DFT results

When the activated complex through which Nb(CH₃)₃Cl₂ and Zn(C₂H₅)₂ exchange ligands in the gas phase to form Nb(C₂H₅)(CH₃)₃Cl and Zn(C₂H₅)Cl (singlet path) is calculated with ωB97X-D3(BJ), the length of the breaking Nb–Cl bond is 2.57 Å, the Mayer bond order of the breaking Nb–Cl bond is 0.62, the length of the breaking Zn–C bond is 2.27 Å, the Mayer bond order of the breaking Zn–C bond is 0.27, the forming Nb–C bond length is 2.32 Å and the Mayer bond order of the developing niobium–carbon bond is 0.80.